First-principles data

scandium cobalt silicide (Sc2Co3Si) [P63/mmc] was studied in r²SCAN, where its shear modulus equals 65 GPa and its Young's modulus equals 169 GPa.

Within r2SCAN+rVV10, Sr3(BO3)As [P63/mmc] is found to have a shear modulus of 42 GPa and a Young's modulus of 103 GPa.

iron cobalt boride (FeCoB) [Fmmm] was studied in r²SCAN, where its shear modulus equals 148 GPa and its Young's modulus equals 374 GPa.

Within r²SCAN, Te2O5 (tellurium pentoxide) [P21] is found to have a shear modulus of 45 GPa and a Young's modulus of 106 GPa.

the Y-Ru-In compound Y4RuIn3 [P4/mmm] was studied in r²SCAN, where its shear modulus equals 27 GPa and its Young's modulus equals 72 GPa.

Within r²SCAN, the Y-Mg-Sn compound Y6Mg5Sn [Cmmm] is found to have a shear modulus of 29 GPa and a Young's modulus of 73 GPa.

Within r²SCAN, antiperovskite Sc3InC [Pm-3m] is found to have a shear modulus of 89 GPa and a Young's modulus of 208 GPa.

SnGeO4 [P2/c] was studied in r2SCAN+rVV10, where its shear modulus equals 113 GPa and its Young's modulus equals 293 GPa.

bismuth thorium nitride (BiTh2N2) [I4/mmm] was studied in r²SCAN, where its shear modulus equals 37.1 GPa and its Young's modulus equals 95 GPa.

Within r²SCAN, lanthanum bismuth oxide (La3BiO6) [P21/c] is found to have a shear modulus of 33 GPa and a Young's modulus of 87 GPa.

platinum indium germanide (PtInGe) [F-43m] was studied in r²SCAN, where its shear modulus equals 22 GPa and its Young's modulus equals 63 GPa.

Pb3GeO5 [P21] was studied in r2SCAN+rVV10, where its shear modulus equals 27 GPa and its Young's modulus equals 66 GPa.

In2TeS4 [I4/m] was studied in r2SCAN+rVV10, where its shear modulus equals 18 GPa and its Young's modulus equals 45 GPa.

Within r²SCAN, titanium tantalum carbide (Ti4TaC4) [C2/m] is found to have a shear modulus of 165 GPa and a Young's modulus of 398 GPa.

GdPt3Si [P4mm] was studied in r2SCAN+rVV10, where its shear modulus equals 75 GPa and its Young's modulus equals 197 GPa.

SmP3O9 [C2221] was studied in r2SCAN+rVV10, where its shear modulus equals 34 GPa and its Young's modulus equals 90 GPa.

rubidium copper selenide (RbCu5Se3) [Pmma] was studied in r²SCAN, where its shear modulus equals 9 GPa and its Young's modulus equals 26 GPa.

Within r2SCAN+U, nickel oxide (Ni3O4) [Cmmm] is found to have a shear modulus of 89 GPa and a Young's modulus of 226 GPa.

baddeleyite-type scandium oxide fluoride was studied in r²SCAN, where its shear modulus equals 69 GPa and its Young's modulus equals 181 GPa.

La2GeSi2 [Cmcm] was studied in r²SCAN, where its shear modulus equals 39 GPa and its Young's modulus equals 99 GPa.

Within r²SCAN, Li4Ca2MgGe2N6 [C2/m] is found to have a shear modulus of 82 GPa and a Young's modulus of 194 GPa.

Sc2SnTe4 [Pnma] was studied in r2SCAN+rVV10, where its shear modulus equals 23 GPa and its Young's modulus equals 58 GPa.

Within r2SCAN+rVV10, copper zinc indium sulfide (CuZn3InS5) [C2221] is found to have a shear modulus of 32 GPa and a Young's modulus of 84 GPa.

Within r²SCAN, CaCoSiN [P4/nmm] is found to have a shear modulus of 69 GPa and a Young's modulus of 175 GPa.

Within r²SCAN, hafnium titanium germanide (HfTi2Ge) [Cmcm] is found to have a shear modulus of 73 GPa and a Young's modulus of 185 GPa.

Within r2SCAN+rVV10, tavorite LiCr(PO4)F is found to have a shear modulus of 60 GPa and a Young's modulus of 149 GPa.

Nb2AuAl3 [P4/mmm] was studied in r²SCAN, where its shear modulus equals 52 GPa and its Young's modulus equals 141 GPa.

Within r2SCAN+rVV10, Rh2GeAs [Pmc21] is found to have a shear modulus of 87 GPa and a Young's modulus of 227 GPa.

chromium gallium carbide (Cr3GaC2) [P63/mmc] was studied in PBEsol, where its shear modulus equals 112 GPa and its Young's modulus equals 284 GPa.

palladium boride (Pd16B3) [C2/c] was studied in r²SCAN, where its shear modulus equals 44 GPa and its Young's modulus equals 123 GPa.

ordered Hf0.75Zr0.25N [R-3m] was studied in r²SCAN, where its shear modulus equals 164 GPa and its Young's modulus equals 412 GPa.

Within r²SCAN, ZrNb2C2 [R-3m] is found to have a shear modulus of 133 GPa and a Young's modulus of 333 GPa.